First-principles data

formula & method & remark & result \\
\hline
non-crystalline germanium-selenium-sulfur (40 at.% Ge, 24 at.% Se and 36 at.% S) & r²SCAN with HSE06's shift & a learned potential made the glass; this method failed a lab check: Tauc gap, between like materials & theoretical Tauc gap 1.35 eV \\
non-crystalline Ti$_{21.6}$Ba$_{17.6}$O$_{60.8}$ & r²SCAN with HSE06's shift & a learned potential made the glass & theoretical Tauc gap 4.69 eV; refractive index at 633 nm 1.976 \\
amorphous Si33Te67 & r²SCAN with HSE06's shift & a learned potential made the glass & refractive index at 1550 nm 2.893 \\
non-crystalline Ta$_{16.1}$Bi$_{8.7}$Ti$_{7.4}$O$_{67.9}$ & r²SCAN+rVV10 & a learned potential made the glass & density 7.360 g/cm³; Young's modulus 84.0 GPa; mean coordination of the cations 5.68; mean bond length 2.061 Å; formation energy -2.74 eV/atom \\
non-crystalline germanium-tellurium-sulfur (24 at.% Ge, 26 at.% Te and 50 at.% S) & DFT (r2SCAN) & a learned potential made the glass & static dielectric constant 8.95 \\
glassy 47.2Al2O3·37.4HfO2·15.4La2O3 & DFT (r2SCAN) & a learned potential made the glass & static dielectric constant 13.4 \\
amorphous Hf59Ti29Y12 oxide & r²SCAN with HSE06's shift & a learned potential made the glass & theoretical Tauc gap 4.32 eV; refractive index at 633 nm 2.174 \\
non-crystalline germanium-antimony-tellurium-sulfur (17 at.% Ge, 20 at.% Sb, 16 at.% Te and 47 at.% S) & r²SCAN with HSE06's shift & a learned potential made the glass; this method failed a lab check: Tauc gap, between like materials & theoretical Tauc gap 1.41 eV \\
non-crystalline Si$_{33.2}$Ti$_{3.7}$O$_{41.6}$N$_{21.5}$ & a learned potential & - & density 2.649 g/cm³; number density 76.83 atoms/nm³; mean coordination of the cations 4.06 \\
amorphous Sb40P9Se51 & r²SCAN+rVV10 & a learned potential made the glass & density 5.090 g/cm³; Young's modulus 20.7 GPa; mean coordination 2.61; mean bond length 2.619 Å; formation energy -0.130 eV/atom \\
amorphous Sn71W18In11 oxide & r²SCAN+rVV10 & a learned potential made the glass & density 6.599 g/cm³; Young's modulus 108 GPa; mean coordination of the cations 5.71; mean bond length 2.039 Å; formation energy -1.84 eV/atom \\
amorphous Si51B42Li7 oxide & DFT (r2SCAN) & a learned potential made the glass & static dielectric constant 3.96 \\
non-crystalline HZO (Zr:Hf = 95:5) & DFT (r2SCAN) & a learned potential made the glass & static dielectric constant 23.5 \\
non-crystalline Al$_{29.8}$Si$_{12.8}$O$_{31.6}$N$_{25.8}$ & r²SCAN with HSE06's shift & a learned potential made the glass & theoretical Tauc gap 4.68 eV; refractive index at 633 nm 1.846 \\
amorphous H50C35Si15 at 1.864 g/cm³ & r²SCAN with HSE06's shift & a learned potential made the glass; this method failed a lab check: refractive index & refractive index at 633 nm 2.011 \\
non-crystalline Si$_{21.8}$Al$_{14.5}$O$_{60.5}$N$_{3.2}$ & r²SCAN+rVV10 & a learned potential made the glass & density 2.517 g/cm³; Young's modulus 89.8 GPa; mean coordination of the cations 4.10; mean bond length 1.693 Å; formation energy -2.90 eV/atom \\
non-crystalline germanium-selenium (5 at.% Ge and 95 at.% Se) & DFT (r2SCAN) & a learned potential made the glass & static dielectric constant 8.29 \\
amorphous As20Sn8Te42Se30 & r²SCAN+rVV10 & a learned potential made the glass & density 5.161 g/cm³; Young's modulus 17.5 GPa; mean coordination 2.42; mean bond length 2.629 Å; formation energy -0.00479 eV/atom \\
non-crystalline Si$_{21.5}$B$_{10.3}$Na$_{6.5}$O$_{61.7}$ & DFT (r2SCAN) & a learned potential made the glass & static dielectric constant 4.38 \\
non-crystalline germanium-tellurium-sulfur (5 at.% Ge, 52 at.% Te and 43 at.% S) & r²SCAN with HSE06's shift & a learned potential made the glass & refractive index at 1550 nm 3.904 \\
amorphous Zr50Pb25Ti25 oxide & r²SCAN with HSE06's shift & a learned potential made the glass & theoretical Tauc gap 4.01 eV; refractive index at 633 nm 2.271 \\
non-crystalline boron-carbon (35 at.% B and 65 at.% C, mass density 2.121 g cm⁻³) & r²SCAN+rVV10 & a learned potential made the glass & Young's modulus 239 GPa; mean coordination 3.44; mean bond length 1.551 Å; formation energy 0.448 eV/atom; pressure -2.0 GPa \\
amorphous Si50B45Li5 oxide & DFT (r2SCAN) & a learned potential made the glass & static dielectric constant 4.06 \\
non-crystalline zirconium dioxide & r²SCAN with HSE06's shift & a learned potential made the glass & theoretical Tauc gap 5.07 eV; refractive index at 633 nm 2.220 \\
non-crystalline germanium-antimony-tellurium-sulfur (18 at.% Ge, 26 at.% Sb, 9 at.% Te and 47 at.% S) & r²SCAN+rVV10 & a learned potential made the glass & density 4.160 g/cm³; Young's modulus 22.0 GPa; mean coordination 2.65; mean bond length 2.481 Å; formation energy -0.165 eV/atom \\
non-crystalline germanium-arsenic-selenium (29 at.% Ge, 24 at.% As and 47 at.% Se) & r²SCAN+D3 & a learned potential made the glass & formation energy -0.0828 eV/atom \\
non-crystalline Si$_{0.258}$B$_{0.226}$N$_{0.516}$:H (38 at.% H, mass density 2.545 g cm⁻³) & r²SCAN+rVV10 & a learned potential made the glass & Young's modulus 188 GPa; mean bond length 1.661 Å; formation energy -0.554 eV/atom; pressure 11 GPa \\
amorphous zirconium-copper-boron (53 at.% Zr, 22 at.% Cu and 25 at.% B) & DFT (r2SCAN) & a learned potential made the glass & density 6.617 g/cm³; mean coordination 11.4; mean bond length 2.825 Å; formation energy -0.200 eV/atom \\
amorphous calcium-lanthanum-titanium (55 at.% Ca, 25 at.% La and 20 at.% Ti) & DFT (r2SCAN) & a learned potential made the glass & density 3.003 g/cm³; mean coordination 12.2; mean bond length 3.703 Å; formation energy 0.186 eV/atom \\
non-crystalline germanium-tellurium-sulfur (20 at.% Ge, 34 at.% Te and 46 at.% S) & r²SCAN with HSE06's shift & a learned potential made the glass & refractive index at 1550 nm 2.893 \\
amorphous As24Ge11.5Se64.5 & a learned potential & - & density 4.100 g/cm³; number density 31.95 atoms/nm³; mean coordination 2.477 \\
non-crystalline germanium-silicon-tellurium (33 at.% Ge, 17 at.% Si and 50 at.% Te) & r²SCAN with HSE06's shift & a learned potential made the glass & refractive index at 1550 nm 4.040 \\